Simulation summary

Compound; Symmetry; Case; Functional; Remark; Conduction band minimum below the vacuum level [eV]
Cd2OTe; I-42d; (110) surface, 6.1 Å film; HSE06 hybrid DFT; -; 4.04
PbZrO₃; P2₁/c; (100) surface, film thickness 13.9 Å; r2SCAN+rVV10; -; 2.15
CeH2P2O6; P-3m1; sheet, 1 layer; rVV10; -; 5.40
HfSSe; C2/m; two-dimensional structure, number of layers: 3; HISS; -; 5.00
PbSn5Te6; C2/m; (010) surface, 13.4 Å film; SCAN+rVV10; -; 4.11
FrKI2; R-3m; (11-20) surface, 13.0 Å film; r2SCAN meta-GGA; -; 1.49
BaOsFeO₆; P312; (112̄0) surface, film thickness 10.2 Å; vdW-DF-C09; doubtful; 4.82
AuGaS₂; Cc; (010) surface, film thickness 16.8 Å; HSE06 hybrid DFT; -; 3.81
Li₄BaBi₂; R3̄m; (112̄0) surface, film thickness 12.1 Å; DFT-LDA; -; 3.01
In3NP2; Imm2; (100) surface, 7.9 Å film; DFT (PBEsol); -; 4.32
Mg₂HgZnTe₄; P3m1; (112̄0) surface, film thickness 9.0 Å; r2SCAN meta-GGA; -; 3.68
ordered BaSe₀.₅Te₀.₅; Pmmn; (010) surface, film thickness 13.5 Å; SCAN+rVV10; -; 2.41
CaZnSbH; R3̄m; (112̄0) surface, film thickness 4.3 Å; TM; -; 3.01
Ba2AuN; R3m; (11-20) surface, 4.0 Å film; HISS; -; 1.41
InGa₃P₂As₂; Cm; (010) surface, film thickness 6.0 Å; DFT (PBEsol); -; 4.86
Hf2TiS5Se; Cm; sheet, 2 layers; r2SCAN+D3(BJ); -; 5.56
LiLuTe2; R-3m; (11-20) surface, 6.3 Å film; r2SCAN meta-GGA; -; 3.56
HgS; P4₂/mnm; (110) surface, film thickness 12.7 Å; r2SCAN meta-GGA; -; 5.13
RbHg₂InTe₄; I222; (010) surface, film thickness 8.8 Å; r2SCAN meta-GGA; -; 3.49
AgAsO₃; R3̄; (101̄1) surface, film thickness 12.4 Å; DFT (PBEsol); -; 5.53
Ga3Al2NP4; Cm; (010) surface, 5.6 Å film; DFT (PBEsol); -; 4.91
CaMg₅As₄; P3̄m1; (112̄0) surface, film thickness 8.6 Å; PBEsol+D3(BJ); -; 3.57
Tl₂Cu₂HfS₄; C2/m; (010) surface, film thickness 5.6 Å; DFT-LDA; -; 3.70
Ba₂Cu₂Cd₂S₅; C2/m; (100) surface, film thickness 19.9 Å; optB88-vdW; -; 2.88